First-principles data

When a free-standing (100) film of 6 cation layers cut from monoclinic (P21/c) Hf0.5Zr0.5O2 (Hf and Zr in alternate planes, 2×1 cell, bare) is calculated with r²SCAN on r²SCAN+rVV10 geometries (remark: not checked against measurements), the surface energy γ (mean of both faces) is 1.84 J/m2, the relative energy with the bulk monoclinic (P21/c) phase set to zero is 524.0 meV per cation and the absolute vacuum-level difference between the two surfaces is 0.00 eV.
When a t-HfO₂ (110) slab in vacuum (P42/nmc, 6 cation layers) (both surfaces with 1 × (2 F in place of one O) per 26 Å² cell each, indexed to a 3.6 Å × 3.6 Å × 5.2 Å cell) is calculated with r²SCAN on r²SCAN+rVV10 geometries (remark: not checked against measurements; it may have no barrier to the lower form; only metastable), the surface energy γ (mean of both faces, relative to the crystal and free HF and H2O at 0 K) is 0.32 J/m2, the relative energy ΔE with the bulk m-phase (P21/c) and isolated HF and H₂O at 0 K as reference states is 234.9 meV per cation and the absolute vacuum-level difference between the two surfaces is 0.13 eV.
When a freestanding (110)-oriented monoclinic ZrO₂ (P21/c) thin film with a thickness of 8 cation layers (peroxide-type oxygen adsorption on both sides, 1 O per side per 39 Å² cell) is calculated with one-shot HSE06 on r²SCAN+rVV10 orbitals and geometries (remark: not checked against measurements), the surface energy γ (mean of both faces, relative to the crystal and free O2 at 0 K) is 1.54 J/m2, the energy with respect to the bulk monoclinic (P21/c) phase and isolated O₂ at 0 K is 461.7 meV per cation, the energy of the peroxide-bearing film minus that of the bare film and the O₂ consumed, per added O is 0.392 eV and the ionisation energy change ΔIE from the bare film (bulk band-edge reference, two-face average) is 0.49 eV.